DFT results

| Crystal | Theory | Remark | Mo-Cl distance in the transition state (breaking bond) [Å] | Magnitude of the transition state's imaginary frequency (rigid slab) [cm-1] | Net Bader charge on the adsorbate in the transition state [e] | Zero-point correction to the forward barrier [eV] |
|---|---|---|---|---|---|---|
| reaction Mo((CH3)3CN)2Cl2* → Mo((CH3)3CN)2Cl* + Cl* on Mo(110) | rev-vdW-DF2 | it probably has a faster way to split; an earlier saddle may be higher | 3.83 | 37 | -2.32 | -0.05 |
| the reaction MoCl3* → MoCl2* + Cl* on Si-terminated tetragonal MoSi2(112) | rev-vdW-DF2 | - | 2.80 | 82 | -1.46 | -0.01 |
| elementary step MoO(NH)Cl2* → MoO(NH)Cl* + Cl* on β-Mo2N(001) (Mo/N termination) | rev-vdW-DF2 | the program warned about an electronic state | 3.29 | 88 | -1.60 | -0.01 |